DFT results

At the DFT-LDA level, SrAgAs [P6_3/mmc, no. 194] shows a softest optical mode frequency at q = 0 (negative if unstable) of 46.28 1/cm.